{"formula": "HfAu3", "sg": "Pmmn", "case": "(110) top surface, current along [001], single crystal with fully diffuse surfaces, with the a axis shorter than b", "xc": "r²SCAN + a Boltzmann size-effect model", "remark": "not checked against measurements; its bulk resistivity comes from a calculation that missed its lab check", "resistivity at 295 K for a film thickness of 5 nm [μΩ-cm]": 54.9, "resistivity at 295 K for a film thickness of 10 nm [μΩ-cm]": 44.6, "resistivity at 295 K for a film thickness of 20 nm [μΩ-cm]": 39.3}